Computed values

## Li8O6Pb (space group #148), F_O
r²SCAN with HSE06 band edges results
PL band width W(300 K) for hole capture by the 0 state: 0.75 eV

## CsDyS4 (space group #125), Br_S
r²SCAN+rVV10 with HSE06 band edges results
spectral width of the emission at T = 300 K (e⁻ capture, initial q = 0): 0.36 eV

## scheelite-type CaO4W, O_i
r²SCAN with HSE06 band edges results
remark: further charges may be stable
spectral width of the emission at T = 300 K (e⁻ capture, initial q = -1): 0.77 eV

## ordered InAs0.5P0.5 (space group #115), Cr_In
r²SCAN+rVV10 with HSE06 band edges results
spectral width of the emission at T = 300 K (e⁻ capture, initial q = +1): 0.26 eV